Calculated properties

Calculations on a Si₂Ge≡Ge• centre near the SiO2/relaxed Si0.5Ge0.5(001) interface (0.9 Å into the Si0.5Ge0.5 from interface 1, total charge 0, reaction: Ge• + H2S → Ge-SH + H) with LC-ωPBE (remark: one path at one site in one model; the released atom ends up bonded, not free; not checked against measurements) yield an energy of the initial state with respect to the neutral dangling bond plus free H2S of 0.48 eV and an energy of the reaction-path end point relative to the neutral dangling bond and H2S at infinite separation of 0.96 eV.

Calculations on a Si dangling bond (backed by three O) near the interface of SiO2 on Si(001) (model 3) (3.6 Å into the amorphous SiO2 from interface 2, total charge 0, reaction: Si• + H2S → Si-SH + H) with r2SCAN+rVV10 (remark: one path at one site in one model; not checked against measurements) yield an energy of the initial state with respect to the neutral dangling bond plus free H2S of -0.44 eV, a TS energy referenced to the separated reactants, neutral dangling bond and gas-phase H2S of -0.29 eV and an energy of the reaction-path end point relative to the neutral dangling bond and H2S at infinite separation of -0.38 eV.